[r2SCAN+rVV10] rhombohedral K2ZrI6 (R-3): magnitude of e²qQ/h at the Zr site = 2.03 MHz, highest Zr NQR frequency = 0.608 MHz, electric field gradient V_zz at I = 19.2 ×10²¹ V/m², η of the EFG at I = 0.13, magnitude of e²qQ/h at the I site = 320 MHz, highest I NQR frequency = 95.6 MHz
[DFT-r2SCAN] Sc2Cu2Zn (Immm): magnitude of e²qQ/h at the Cu site = 33.5 MHz, highest Cu NQR frequency = 16.8 MHz, electric field gradient V_zz at Zn = 5.75 ×10²¹ V/m², η of the EFG at Zn = 0.15, magnitude of e²qQ/h at the Zn site = 17.0 MHz, highest Zn NQR frequency = 5.06 MHz
[r2SCAN+U] Be3Mn4Si3O12S (P-43n): magnitude of e²qQ/h at the Mn site = 10.6 MHz, highest Mn NQR frequency = 3.18 MHz, electric field gradient V_zz at Si = 0.35 ×10²¹ V/m², η of the EFG at Si = 0.00, electric field gradient V_zz at O = -4.75 ×10²¹ V/m², η of the EFG at O = 0.94
[r2SCAN+rVV10] hexagonal ordered Sr0.5Ca0.5Se (P63/mmc): magnitude of e²qQ/h at the Ca site = 0.180 MHz, highest Ca NQR frequency = 0.038 MHz, electric field gradient V_zz at Se = -1.35 ×10²¹ V/m², η of the EFG at Se = 0.00
[r2SCAN+rVV10] orthorhombic BaAuScTe3 (Pnma): magnitude of e²qQ/h at the Sc site = 8.56 MHz, highest Sc NQR frequency = 1.82 MHz
[r2SCAN+rVV10] trigonal Li2ZrBr6 (P-31m): magnitude of e²qQ/h at the Zr site = 0.748 MHz, highest Zr NQR frequency = 0.225 MHz, electric field gradient V_zz at Br = 10.6 ×10²¹ V/m², η of the EFG at Br = 0.06, magnitude of e²qQ/h at the Br site = 78.9 MHz, highest Br NQR frequency = 39.5 MHz
[r2SCAN+rVV10] HfZrBiSb (P-3m1): magnitude of e²qQ/h at the Zr site = 12.1 MHz, highest Zr NQR frequency = 3.63 MHz, electric field gradient V_zz at Bi = -6.84 ×10²¹ V/m², η of the EFG at Bi = 0.00, magnitude of e²qQ/h at the Bi site = 69.8 MHz, highest Bi NQR frequency = 11.6 MHz
[r2SCAN+rVV10] Cs2OsCl4F2 (I4/mmm): magnitude of e²qQ/h at the Cl site = 34.6 MHz, highest Cl NQR frequency = 17.7 MHz, electric field gradient V_zz at F = 12.0 ×10²¹ V/m², η of the EFG at F = 0.00
[DFT-r2SCAN] triclinic AgPbAsO4 (P-1): magnitude of e²qQ/h at the As site = 7.74 MHz, highest As NQR frequency = 4.15 MHz
[DFT-r2SCAN] monoclinic RbCrP2O5S2 (C2): magnitude of e²qQ/h at the Cr site = 9.41 MHz, highest Cr NQR frequency = 4.72 MHz, electric field gradient V_zz at P = 5.43 ×10²¹ V/m², η of the EFG at P = 0.41, electric field gradient V_zz at S = 15.6 ×10²¹ V/m², η of the EFG at S = 0.69
[DFT-r2SCAN] La3RhPd2In3 (P-62m): magnitude of e²qQ/h at the In site = 62.0 MHz, highest In NQR frequency = 9.71 MHz
[r2SCAN+rVV10] triclinic CsPuH2Cl8 (P-1): magnitude of e²qQ/h at the H site = 0.160 MHz, highest H NQR frequency = 0.121 MHz